First-principles data

With PET-OMat-S (machine-learned potential), we obtain for hexagonal CuNi₂Ru (P-6m2) (+1% biaxial strain in (11-20), no Poisson relaxation) a strain energy per atom of 3.112 meV per atom and an avg. in-plane stress (+ = tension) of 4.103 GPa.
Calculations on orthorhombic dicadmium stannate (biaxially strained by -1.2% in the (100) plane) with evGW@r2SCAN yield a calculated E_gap of 2.1 eV.
With HSE, we obtain for rhombohedral B₂AsSb (R3m) a calculated E_gap of 1.3 eV.
With TM, we obtain for tetragonal Al₂VNb₅ (I4/mmm) a density of states within about 0.4 eV of the Fermi energy of 0.738 states/eV per atom and an energy of mixing ΔE_mix (reference states: V₃Al and Nb₃Al, both in space group P4/mmm) of 26.33 meV per atom.